We ran optB88-vdW on Pt at the Co position (PtCo) in χ-WCo3 (on 1 of 18 sublattice sites) (remark: doubtful: it includes the strain energy of another functional's geometry) and found that its substitution energy E_sub is 0.02 eV. When Pt at the Sn position (PtSn) in NiAs-type SnCu (P63/mmc) (on 1 of 16 sublattice sites) is calculated with PET-OMat-S (machine-learned potential), the substitution energy E_sub is 0.22 eV. We ran LDA on Bi at the Te position (BiTe) (next to 3 In) in In3GaTeSe3 (Cm) (on 1 of 6 sublattice sites) (remark: doubtful: it includes the strain energy of another functional's geometry) and found that its substitution energy E_sub is 1.20 eV. We ran r2SCAN on P at the B position (PB) (site 1 of 4) in Fe5NiB6 (Amm2) (on 1 of 18 sublattice sites) (remark: doubtful: it relaxed to a cell whose proportions differ from the given one's by over 8%) and found that its substitution energy E_sub is 1.43 eV.